Calculations on Mg2Ga6N in Fm-3m with DFT (r2SCAN) (remark: doubtful) yield a density of states within about 0.2 eV of the Fermi level of 0.315 states/eV per atom.

Calculations on orthorhombic Ni3Ag in Pmm2 with DFT (LDA) yield a density of states within about 0.2 eV of the Fermi level of 1.625 states/eV per atom, a mean Fermi velocity of 1.663 10⁵ m/s, a spin polarisation near the Fermi level of -74.02 % and a largest spin moment on one atom of 0.525 μB.

Calculations on rhombohedral Si5CSn4 in R3m (at p = 3 GPa) with hybrid DFT (HSE06) yield a density of states within about 0.2 eV of the Fermi level of 0.028 states/eV per atom.

With hybrid DFT (HSE06), we obtain for trigonal SrCaAu2Ga2 in P-3m1 (-3% [0001] uniaxial strain, lateral dimensions fixed) (remark: doubtful: the k-mesh, or the interpolation on it, may be too coarse) a density of states within about 0.2 eV of the Fermi level of 0.379 states/eV per atom.

Calculations on cubic Cs2NaZnF6 in Fm-3m (under biaxial strain of +1% in the (111) plane, other dimensions fixed) with DFT (LDA) (remark: doubtful: the average over energy may be far from the value at the Fermi level itself, and can even change the other way) yield a density of states within about 0.2 eV of the Fermi level of 1.097 states/eV per atom.

With rMS-RPBEl, we obtain for trigonal Ti2PdNi3Al2 in P3m1 a density of states within about 0.2 eV of the Fermi level of 0.673 states/eV per atom.

Calculations on hexagonal TiCu2Al in P63/mmc (under biaxial strain of -0.75% in the (0001) plane) with DFT (PBEsol) yield a density of states within about 0.2 eV of the Fermi level of 0.440 states/eV per atom, an energy relative to the unstrained cell of 1.825 meV/atom and a mean in-plane stress, positive in tension of -2.457 GPa.

Calculations on C40 titanium disilicide in P6222 (+1% uniaxial strain parallel to [1-100]) with DFT (r2SCAN) yield a density of states within about 0.2 eV of the Fermi level of 0.372 states/eV per atom, an energy relative to the unstrained cell of 1.417 meV/atom and a uniaxial stress, positive in tension of 3.131 GPa.

Calculations on CdO in Fm-3m (+1% biaxial strain in the (001) plane) with vdW-DF3-opt2 yield a density of states within about 0.2 eV of the Fermi level of 0.225 states/eV per atom, a mean Fermi velocity of 2.234 10⁵ m/s, an energy relative to the unstrained cell of 1.493 meV/atom and a mean in-plane stress, positive in tension of 1.852 GPa.

With hybrid DFT (HSE06), we obtain for rhombohedral Ba2PtCu in R3m (under biaxial strain of -2.25% in the (0001) plane, other dimensions fixed) a density of states within about 0.2 eV of the Fermi level of 0.799 states/eV per atom, a mean Fermi velocity of 3.640 10⁵ m/s, an energy relative to the unstrained cell of 9.696 meV/atom and a mean in-plane stress, positive in tension of -1.847 GPa.

With hybrid DFT (HSE06), we obtain for tetragonal ScPt5Sb in P4/mmm a density of states within about 0.2 eV of the Fermi level of 0.088 states/eV per atom.

Calculations on tetragonal In5N3As2 in I4/mmm (at p = 12 GPa) with DFT (PBEsol) yield a density of states within about 0.2 eV of the Fermi level of 0.252 states/eV per atom.

Calculations on monoclinic SnReSe4 in C2/m with DFT (LDA) yield a density of states within about 0.2 eV of the Fermi level of 0.812 states/eV per atom, a spin polarisation near the Fermi level of 24.11 % and a largest spin moment on one atom of 0.738 μB.

With SOGGA, we obtain for cubic Ni3AuSe in Pm-3m a density of states within about 0.2 eV of the Fermi level of 0.564 states/eV per atom, an elastic constant C11 of 327.6 GPa, an elastic constant C12 of 37.99 GPa and an elastic constant C44 of -13.11 GPa.

Calculations on cubic TiCo in Pm-3m (-2.4% uniaxial strain parallel to [111]) with DFT (PBEsol) yield a density of states within about 0.2 eV of the Fermi level of 1.189 states/eV per atom, a mean Fermi velocity of 3.218 10⁵ m/s, a spin polarisation near the Fermi level of 6.11 %, a magnetocrystalline anisotropy (positive for an easy axis) of 0.001 meV/atom, a magnetocrystalline anisotropy per volume (positive for an easy axis) of 0.017 MJ/m³ and an orbital moment of the most magnetic element of 0.024 μB.

Calculations on tetragonal Hg4GeSTe4 in I4mm with hybrid DFT (HSE06) yield a density of states within about 0.2 eV of the Fermi level of 0.300 states/eV per atom.